formula; theory; result
cuprite Cu2O(110) covered by rhombohedral LaSb5O12(10-14); r2SCAN+rVV10; shortest nearest-neighbour distance across the interface 1.80 angstrom
orthorhombic Ca3VN3(010) covered by fcc Au(111); r2SCAN+rVV10; "shortest nearest-neighbour distance across the interface 3.05 angstrom; interface dipole potential 2.88 eV"
CaFe2O4-type SrY2O4(001) covered by cubic MgAg(100); r2SCAN+rVV10; "shortest nearest-neighbour distance across the interface 2.01 angstrom; interface dipole potential 1.78 eV"
Pnma NiSi(001) on P-3m1 CaMg2As2(10-11); r2SCAN+rVV10; "shortest nearest-neighbour distance across the interface 2.42 angstrom; interface dipole potential 1.50 eV"
trigonal CaMg2Sb2(0001) covered by orthorhombic Hf3AlN(001); r2SCAN+rVV10; "shortest nearest-neighbour distance across the interface 2.65 angstrom; interface dipole potential 0.813 eV"
rhombohedral ZnPdF6(0001) covered by trigonal TiTe2(0001); r2SCAN+rVV10; "shortest nearest-neighbour distance across the interface 2.84 angstrom; interface dipole potential -3.15 eV"
trigonal Se(10-10) covered by tetragonal CuAl2(110); r2SCAN+rVV10; "shortest nearest-neighbour distance across the interface 2.43 angstrom; interface dipole potential 0.221 eV"
orthorhombic BaTiO3(010) covered by cubic ZrMo2(100); r2SCAN+rVV10; "shortest nearest-neighbour distance across the interface 2.05 angstrom; interface dipole potential -0.126 eV"
cubic GeTe(110) covered by C15 YRh2(110); r2SCAN+rVV10; "shortest nearest-neighbour distance across the interface 2.38 angstrom; interface dipole potential -0.917 eV"
cubic CaO(100) covered by trigonal Ag2F(01-11); r2SCAN+rVV10; "shortest nearest-neighbour distance across the interface 2.28 angstrom; interface dipole potential 1.60 eV"
I4/mmm Ba2ZrS4(001) on P3221 SiO2(01-11); r2SCAN+rVV10; shortest nearest-neighbour distance across the interface 2.09 angstrom
cubic CdSe(110) covered by CsCl-type YbPd(110); r2SCAN+rVV10; "shortest nearest-neighbour distance across the interface 2.54 angstrom; interface dipole potential -1.21 eV"
cubic BaTe(100) covered by orthorhombic TiSi(210); r2SCAN+rVV10; "shortest nearest-neighbour distance across the interface 2.95 angstrom; interface dipole potential 1.15 eV"
P63/mmc TaS2(0001) on P-3m1 HfSe2(0001); r2SCAN+rVV10; "shortest nearest-neighbour distance across the interface 3.39 angstrom; interface dipole potential 0.272 eV"
orthorhombic Ag2SO4(001) covered by C40 NbGe2(0001); r2SCAN+rVV10; "shortest nearest-neighbour distance across the interface 2.17 angstrom; interface dipole potential -0.721 eV"
hexagonal CrSi2(10-10) covered by cubic NbN(100); r2SCAN+rVV10; shortest nearest-neighbour distance across the interface 2.03 angstrom